DFT results

compound, case, method, remark, ²H C_Q [MHz], quadrupole asymmetry parameter η
amorphous In-Zn-O with In:Zn = 2:1, "H atom (neighbours Zn at 1.72 Å (which has 3 O), In at 1.82 Å (4 O); nearest O at 2.47 and 2.65 Å) at interstitial H (charge -1; as H on metal; nearest metals Zn at 1.7 Å, In at 1.8 Å, Zn at 3.0 Å, In at 3.2 Å and In at 3.3 Å)", LAK on r2SCAN geometries, "such values missed their lab check, which had only other elements; a learned potential made the glass; usually not the lowest form at this charge", 0.077, 0.19
amorphous Ga-Zn-O with Ga:Zn = 1:5, "H atom (neighbours Zn at 1.68 Å (which has 3 O), Zn at 2.01 Å (4 O), Zn at 2.16 Å (4 O); nearest O at 2.55 and 2.70 Å) at interstitial H (charge -1; as H on metal; nearest metals Zn at 1.7 Å, Zn at 2.0 Å, Zn at 2.2 Å, Zn at 3.0 Å and Ga at 3.2 Å)", DFT (r2SCAN), "such values missed their lab check, which had only other elements; a learned potential made the glass; usually not the lowest form at this charge", 0.038, 0.16